Calculated properties

ordered Co3Al2.5Ga1.5 in Pm, Pm ordered phase, 42% dissimilar pairs by r2SCAN+rVV10 (remark: doubtful: it includes the strain energy of another functional's geometry) => total energy with respect to the Pm configuration with 75% unlike-atom pairs 3.470 meV/atom
Hf2CoNiSi2Ge2 in Pm, Pm ordered phase, 50% dissimilar pairs by optPBE-vdW (remark: doubtful: it includes the strain energy of another functional's geometry) => total energy with respect to the Pm configuration with 75% unlike-atom pairs 3.739 meV/atom